Simulation summary

We ran B3LYP-D4/C-PCM on the intermediate in the aqueous cleavage of the Si-Br bond of Si(SiH3)3-Br (a cluster model of silicon after a halogen's etch) by acid hydrolysis with H3O⁺ (2 further explicit waters, etchant at 1 mol/L, associative path; at this point: adduct) and found that its distance between the central Si and the leaving Br is 2.557 Å, its new Si–O bond length is 2.211 Å and its ∠(new ligand–central atom–leaving group) is 177 degrees.
When the gas-phase reaction MoO2Br2 + Si(OH)3(Si(OH)3) → MoO2(Si(OH)3)Br + SiBr(OH)3 (second reactant: a molecular model of an oxygen vacancy, which is an Si-Si bond; surface modeled: silica) is calculated with ωB97X-D3(BJ), the r_Si–Br (new bond in product 2) is 2.22 Å, the Mayer bond order (MBO) of the newly formed Si–Br bond in the second product is 1.10 and the Si Hirshfeld charge (product 2) is 0.51 e.
We ran ωB97X-D3(BJ) on SiBr(NH<sub>2</sub>)<sub>3</sub> + NH<sub>3</sub> → Si(NH<sub>2</sub>)<sub>4</sub> + HBr (gas-phase protonolysis) and found that its d(Si-Br) for the reacting bond of reactant 1 is 2.24 Å, its Mayer bond order of the reacting Si-Br bond in the first reactant is 1.05, its q<sub>Hirshfeld</sub>(Si) in the first reactant is 0.43 e, its bond distance d(H–N) (reactant 2, reacting bond) is 1.01 Å and its Mayer bond order of the second reactant's reacting hydrogen–nitrogen bond is 1.00.
When the gas-phase ligand-exchange reaction SiHCl<sub>3</sub> + BBr<sub>3</sub> → SiBrCl<sub>3</sub> + BHBr<sub>2</sub> is calculated with ωB97X-D3(BJ), the interatomic distance R(Si-Br) of the newly created bond in the first product is 2.18 Å, the MBO(Si–Br) for the new bond in the first product is 1.25, the Hirshfeld stockholder charge on the first product's silicon atom is 0.32 e, the r_B–H (new bond in product 2) is 1.19 Å, the Mayer bond order (MBO) of the newly formed B–H bond in the second product is 0.99 and the B Hirshfeld charge (product 2) is 0.12 e.
We ran ωB97X-D3(BJ) on an intermediate of the gas-phase reaction MoO2Br2 + Si(OH)3(Si(OH)3) → MoO2(Si(OH)3)Br + SiBr(OH)3 (singlet, whose only reacting bonds are the old Si-Si and the new Si-Br, off the path; second reactant: a molecular model of an oxygen vacancy, which is an Si-Si bond; surface modeled: silica) and found that its d(Si–Br) for the bond formed by the reaction is 2.40 Å and its Mayer bond order (MBO) of the Si–Br bond created during the reaction is 0.83.
When the product complex of the gas-phase ligand exchange SiHBr3 + AlH3 → SiH2Br2 + AlH2Br (singlet) is calculated with ωB97X-D3(BJ), the d(Si–Br) for the bond broken by the reaction is 3.41 Å, the Mayer bond order (MBO) of the Si–Br bond cleaved during the reaction is 0.09, the d(Al–H) for the bond broken by the reaction is 3.26 Å, the Mayer bond order (MBO) of the Al–H bond cleaved during the reaction is 0.00, the d(Si–H) for the bond formed by the reaction is 1.47 Å and the Mayer bond order (MBO) of the Si–H bond created during the reaction is 0.94.